DFT results

crystal	symmetry	case	method	donor ionization energy ΔED from the conduction band edge [eV]	acceptor ionization energy ΔEA from the valence band edge [eV]	depth of the deepest N level [eV]
cubic PbLa2O4	#227	N-for-O substitution	r2SCAN, against HSE06's band edges	2.91	0.90	0.90